{"compound": "Zn diffusion along the coincidence interface of Cu(111) with β-Si3N4(0001)", "system": "matched at 9:1 surface cells, rotated by 0°, Si3N4 strained by -0.3% and -0.3%", "method": "GGA-PBEsol", "remark": "the same calculation in r2SCAN missed its lab check; an idealized interface", "migration barrier of the Zn_Cu–V_Cu complex in the [-101] direction [eV]": 1.00, "migration barrier of the Zn_Cu–V_Cu complex in the [1-21] direction [eV]": 1.00}